Computed values

r2SCAN+rVV10 predicts that a β-Ga2O3 film (C2/m phase, (-201) orientation, free-standing, 6 cation layers) (indexed on a 12.2 × 3.0 × 5.8 Å cell, 2×1 cell, with 6 H2O taken up on each face per 45 Å² cell) (remark: not checked against measurements) has an energy relative to the bulk β (C2/m) phase and free H2O at 0 K of -272.1 meV per cation.